Calculated properties

formula	system	theory	remark	transition level above valence band of Ge (+4/+3) [eV]	transition level above valence band of Ge (+4/+2) [eV]	transition level above valence band of Ge (+3/+2) [eV]	transition level above valence band of Ge (+2/0) [eV]
regular Ge-Ge bond with 2 added H in the interfacial region of nitrided GeO$_{2}$ on Ge(001)	at a depth of 1.1 Å in the Ge from interface 2	TASK	one site in one model; one charge is only metastable; the passivant doesn't stay bonded at the defect; its depth differs with its charge; the same calculation in HSE06 missed its lab check	-0.50	-1.75	-3.00	-0.14